Calculated properties

r²SCAN+rVV10 predicts that wurtzite-structure ZnO with 8.33% of its cation sites occupied by Cd ((0001) film at +3% biaxial strain, one quasi-random Zn44Cd4O48 cell) (remark: this method missed its lab check) has an optical permittivity perpendicular to c of 4.65 and an optical permittivity along c of 4.57.